According to a fit to the RPA's screening (on r2SCAN's bands), ZrSmO2N (Pmn21) has an inverse screening length of 1.41 Å⁻¹.